DFT results

Calculations on monoclinic Co3CuAl3 in Cm, monoclinic with DFT (PBEsol) (remark: doubtful) yield a mean atomic volume of 12.3 Å³/atom. With r2SCAN+D3(BJ), we obtain for rhombohedral HfSeHBr in R3m, rhombohedral a mean atomic volume of 18.7 Å³/atom. Calculations on cubic Nb3Al2C in P4132, cubic with rev-vdW-DF2 yield a ΔHf of -0.49 eV per atom. Calculations on a Pb substitutional on Ti in tetragonal Ti2C in I41/amd, tetragonal (on 1 of 16 sublattice sites) with DFT (PBEsol) yield a mean density of states in a window of roughly ±0.4 eV centred on EF of 0.573 states/eV per atom.